DFT results

formula & case & functional & remark & result \\
\hline
clean TiN(100) & tetrakis(dimethylamido)zirconium adsorbed, A = 1.16 nm², P = 10 Pa & transition-state theory on r2SCAN+rVV10 & not checked against measurements & log10 θ$_{eq}$ of the intact molecule at 250 °C, neglecting reactions 0.0 \\
clean ruthenium (0001) surface & bis(2,4-dimethylpentadienyl)ruthenium adsorbed on a full inhibitor layer of bis(dimethylamino)dimethylsilane (bound by SiMe2(NMe2)2 → SiC6H17N2* + ½ H2; 1.9 per nm²), less one molecule per cell,, A = 1.57 nm², P = 10 Pa & transition-state theory on rev-vdW-DF2//r2SCAN+rVV10 & not checked against measurements; with estimated vibrations & log10 θ$_{eq}$ of the intact molecule at 250 °C, neglecting reactions -10.2 \\
β-Si$_{3}$N$_{4}$(0001) surface with 6.0 Cl atoms and 6.0 NH groups per nm² & (dimethylamino)trimethylsilane adsorbed, A = 1.50 nm², P = 10 Pa & transition-state theory on ωB97M-V//r2SCAN+rVV10 & not checked against measurements & log10 θ$_{eq}$ of the intact molecule at 250 °C, neglecting reactions -8.6 \\
clean tungsten (110) surface & tetrakis(dimethylamido)hafnium adsorbed on a full inhibitor layer of trimethylamine (bound by NMe3 → C3H8N* + ½ H2; 3.4 per nm²), less one molecule per cell,, A = 1.48 nm², P = 10 Pa & transition-state theory on r2SCAN+rVV10 & not checked against measurements; with estimated vibrations & log10 θ$_{eq}$ of the intact molecule at 250 °C, neglecting reactions -7.4 \\
a-Ta$_{2}$O$_{5}$ (4.7 OH/nm²) & MoO2Cl2 adsorbed on a full inhibitor layer of bis(dimethylamino)dimethylsilane (bound by SiMe2(NMe2)2 + H* → SiC4H12N* + C2H7N; 3.1 per nm²), A = 1.27 nm², P = 10 Pa & transition-state theory on rev-vdW-DF2//r2SCAN+rVV10 & not checked against measurements; one patch of a glass that a learned potential made; the slab has a lower form; with estimated vibrations & log10 θ$_{eq}$ of the intact molecule at 400 °C, neglecting reactions -8.7 \\
clean molybdenum (110) surface & bis(tert-butylimido)bis(dimethylamido)molybdenum adsorbed on a full inhibitor layer of butylphosphonic acid (bound by BuPO3H2 → PC4H10O3* + ½ H2; 5.9 per nm²), less one molecule per cell,, A = 1.54 nm², P = 10 Pa & transition-state theory on r2SCAN+rVV10 & not checked against measurements; the reference layer relaxed to a lower form; with estimated vibrations & log10 θ$_{eq}$ of the intact molecule at 250 °C, neglecting reactions -10.2 \\
methylated amorphous SiO2 (a model of SiOCH), with 2.8 Si-CH3 and 1.4 OH per nm² & TiI4 adsorbed, 1.45 nm² cell, gas at 10 Pa & transition-state theory on rev-vdW-DF2//r2SCAN+rVV10 & not checked against measurements; one patch of a glass that a learned potential made; the slab may have a lower form & log10 θ$_{eq}$ of the intact molecule at 250 °C, neglecting reactions -9.2 \\
amorphous MoO$_{3}$ with 4.1 × 10¹⁴ OH/cm² (model of Mo native oxide) & tetrakis(ethylmethylamido)hafnium adsorbed, A = 1.46 nm², P = 10 Pa & transition-state theory on r2SCAN+rVV10 & not checked against measurements; an electron probably moves on adsorption; one patch of a glass that a learned potential made & log10 θ$_{eq}$ of the intact molecule at 250 °C, neglecting reactions 0.0 \\
clean copper (111) surface & tricarbonyl(trimethylenemethane)ruthenium adsorbed on a full inhibitor layer of acetylacetone (enol) (bound by Hacac → C5H7O2* + ½ H2; 2.7 per nm²), less one molecule per cell,, A = 1.48 nm², P = 10 Pa & transition-state theory on optB88-vdW//r2SCAN+rVV10 & not checked against measurements; the inhibitors move aside, over an unknown barrier; with estimated vibrations & log10 θ$_{eq}$ of the intact molecule at 250 °C, neglecting reactions -7.5 \\
a-Al$_{2}$O$_{3}$ (7.2 OH/nm²) & Mo(CO)6 adsorbed on a full inhibitor layer of HCOOH (bound by HCOOH + OH* → CHO2* + H2O; 4.5 per nm²), less one molecule per cell,, A = 1.11 nm², P = 10 Pa & transition-state theory on optB88-vdW//r2SCAN+rVV10 & not checked against measurements; one patch of a glass that a learned potential made; the slab has a lower form; with estimated vibrations & log10 θ$_{eq}$ of the intact molecule at 250 °C, neglecting reactions -5.6 \\
amorphous TiO$_{2}$ slab with a surface OH density of 4.1 nm⁻² after a single ligand exchange between Ru(EtCp)2 and O-H* giving O-Ru(EtCp)* and HEtCp & H2 adsorbed, A = 1.46 nm², P = 10 Pa & transition-state theory on HSE06-D3(BJ)//r2SCAN+rVV10 & not checked against measurements; includes a rearrangement of the surface; one patch of a glass that a learned potential made; the adsorbed molecule has a nearly broken bond & log10 θ$_{eq}$ of the intact molecule at 250 °C, neglecting reactions -7.1 \\
clean platinum (111) surface & butanal adsorbed, A = 1.07 nm², P = 10 Pa & transition-state theory on optB88-vdW//r2SCAN+rVV10 & not checked against measurements; its electronic state is in doubt & log10 θ$_{eq}$ of the intact molecule at 250 °C, neglecting reactions -7.7 \\
Si(100)-(2×1), with one H on each dimer atom & methylsilane adsorbed, 1.18 nm² cell, gas at 10 Pa & transition-state theory on rev-vdW-DF2//r2SCAN+rVV10 & not checked against measurements & log10 θ$_{eq}$ of the intact molecule at 250 °C, neglecting reactions -9.1 \\
4H-SiC(0001) surface with each outermost Si atom capped by a single H & aniline adsorbed, A = 0.98 nm², P = 10 Pa & transition-state theory on optB88-vdW//r2SCAN+rVV10 & not checked against measurements; on the hexagonally stacked one of this polytype's two terraces & log10 θ$_{eq}$ of the intact molecule at 250 °C, neglecting reactions -7.5 \\
pristine C54-TiSi$_{2}$(001) & bis(cyclopentadienyl)ruthenium adsorbed, A = 1.57 nm², P = 10 Pa & transition-state theory on rev-vdW-DF2//r2SCAN+rVV10 & not checked against measurements; includes a rearrangement of the surface; the adsorbed molecule has a nearly broken bond; the slab has a lower form & log10 θ$_{eq}$ of the intact molecule at 250 °C, neglecting reactions 0.0 \\